{"compound": "amorphous InGaZnO₄ surface with OH at an areal density of 6.9 nm⁻²", "system": "surface Ga atom (bonded to 3 O, and to N of the adsorbate; 1.0 Å below the adsorbate-free surface's top heavy atom) beside reacted Zr(NMe2)4 (turned into C8H25N4Zr (with H from the slab, on Ga and O)), coverage 0.86 per nm²", "method": "r²SCAN ΔSCF on r²SCAN+rVV10 geometries", "remark": "its lab check passed, but had no case like this; one small patch, and a learned potential made the glass; the surface is metastable, as it has a lower form; its calibration, in a metal, may not carry over; other products may be lower", "Ga 2p3/2 BE (vs. E_vac of the adsorbate-free surface, one-point calibration to experiment) [eV]": 1121.92}